Calculated properties

DFT-r2SCAN predicts that Ru substituting for Y in Y2C3N6 [C2/m] (1 in 6) (remark: doubtful: the result may have an error that comes from the set-up or the analysis) has an avg. dopant–NN distance (7 neighbors) of 2.254 Å. DFT-r2SCAN predicts that lead at the bismuth position (7-fold site) in hexagonal La3HfBi5 [#193] (10% Pb-doped) has an avg. dopant–NN distance (7 neighbors) of 3.314 Å and a relative change in mean atomic volume of -0.426 %.